formula; symmetry; case; theory; remark; result
surface reaction Al(CH3CH(CH2)CH3)(acac)(ads) → Al(acac)(ads) + CH3CH(CH2)CH3(ads) on the Al/Ru termination of RuAl(110); -; acac: acetylacetonate; r2SCAN+rVV10//rev-vdW-DF2; "the same calculation in rev-vdW-DF2 missed its lab check; the slab's lower magnetic state isn't used"; energy barrier for the surface reaction from the adsorbed initial state 1.18 eV
gas-phase reaction HfCp2Cl2 + cyclo[CH2SiH2CH2SiH2] → Hf(CH2SiH2CH2SiH2(cyclo[CHCHCHCHCH]))CpCl2; -; "second reactant: a molecular model of a carbosilane ring of two Si; surface modeled: a low-k organosilicate"; ωB97M-V//ωB97X-D3(BJ); another of the model's groups binds in the highest saddle, which may lie too low; "Eckart tunneling correction factor for the highest transition state at 100 °C 1; Eckart tunneling correction factor for the highest transition state at 200 °C 1; Eckart tunneling correction factor for the highest transition state at 300 °C 1; Eckart tunneling correction factor for the highest transition state at 400 °C 1"
pristine (101) facet of anatase TiO2; -; "surface Ti atom (bonded to 5 O, and to F of the adsorbate; 0.9 Å below the adsorbate-free surface's top heavy atom; one of 2 alike) beside reacted hexafluorobutadiene (rearranged), adsorbed at a surface density of 0.86 × 10¹⁴ per cm²"; HSE06 ΔSCF on r2SCAN+rVV10 geometries; "its lab check passed, but had no case like this; its calibration, in a metal, may not carry over; other products may be lower; less sure for a transition metal in a compound"; Ti 2p3/2 binding energy (referenced to the vacuum level of the adsorbate-free surface, calibrated to one measured line) 463.52 eV
a free-standing (100) film of 6 cation layers cut from antipolar orthorhombic (Pbca) Hf0.5Zr0.5O2; -; indexed on a 10.0 × 5.2 × 5.1 Å cell, Hf and Zr in alternate planes, with 1 NH3 taken up on each face per 27 Å² cell; PBEsol on r2SCAN+rVV10 geometries; "not checked against measurements; the bare film is only metastable"; average adsorption energy E_ads per NH3 molecule, referenced to the clean slab (negative if favourable) -1.498 eV
RhAl; Pm-3m; chromium diffusing by the vacancy mechanism, substitutional on the Al site, paired with V_Al; DFT (r2SCAN); "not checked against measurements; activation energies built on it missed their lab check"; "activation energy for migration in three dimensions 2.94 eV; highest saddle-point energy for solute jumps, relative to the most stable solute–vacancy pair 2.94 eV"
reaction TiCl4* → TiCl3* + Cl* on Al-terminated γ-TiAl(110) precovered with 3.7 CH3CH(CH2)CH3 per nm²; -; 1.37 nm² surface supercell; harmonic transition-state theory on rev-vdW-DF2; "this method missed its lab check on clean surfaces' barriers; the barrier may be too high, as the path starts above the reactants' lowest state; the surface itself rearranges; the layer rearranges into a higher form than its reference, and a lower one may exist; may include a further rebuilding of the surface; any barrier to entering the layer is left out; may be too fast, as any rise to the separated fragments isn't counted"; log10 of the probability of reaction per impinging gas molecule at 300 °C, provided the layer does not block it -2.3
MoSi2; I4/mmm; bound H–vacancy pair, with the vacancy on the Mo site,, H coordination: 1 Si, incl. E_f(V_Mo) vs. elemental Mo, H source: H2 gas; RPBE on rescaled r2SCAN geometries; "not checked against measurements; vacancy energies converge slowly with the cell's size in this crystal"; "solution energy without ZPE correction 4.32 eV; impurity solution energy after r2SCAN zero-point correction 4.37 eV"
a parallel bilayer of WSi2N4 sliding from AbBcBbA BcCaCcB to AbBcBbA CaAbAaC stacking; -; under a vertical pressure of 4 GPa, sites lettered from the bottom, anions in capitals; optB86b-vdW; "not checked against measurements; this method probably binds layers somewhat too strongly"; "potential energy barrier for sliding one layer over the other 25.86 meV per unit cell; areal sliding energy barrier 3.531 meV/Å²"
H interstitial in 1:1:1 (In:Sn:Zn) amorphous In-Sn-Zn oxide; -; average over sites; DD-PBE0; "a learned potential made the glass; not checked against measurements; only 5 of 18 sites gave a value; a larger cell would probably lower r2SCAN's barrier at some sites"; easiest single-hop barrier for conversion of metal-bound hydrogen to hydroxyl, charge state -1 0.63 eV
clean Ge(001)-2×1, strained by −3.0% in its plane; -; "reaction Si2H6(g) → SiH3* + SiH3* (dissociative adsorption; the two halves go to the two atoms of one dimer) at whichever two nearby dimer atoms give the lowest path (bare Ge and bare Ge), 2.41 nm² cell"; RPBE//r2SCAN+rVV10; "r2SCAN+rVV10 missed its lab check on barriers; a lower path may exist"; "energy barrier measured from the adsorbed state 0.99 eV; apparent barrier referenced to separated reactants 1.22 eV; reverse activation energy 2.18 eV; maximum uphill energy along the reaction pathway, from any state to any later one 1.22 eV"
the reaction H2O* → OH* + H* on Mo(110) precovered with 6.2 I per nm²; -; 1.12 nm² cell; r2SCAN+rVV10//rev-vdW-DF2; not checked against measurements; ΔrE for separately adsorbed species -1.24 eV
Ti-site Mn at the (113) twin boundary in the C54 phase of TiSi2; -; substituting on the most open Ti site, one solute atom per 0.72 nm², with a the shortest axis and c the longest; DFT (r2SCAN); not checked against measurements; solute segregation energy, referenced to a substitutional site in bulk TiSi2 (negative values favour segregation) -0.43 eV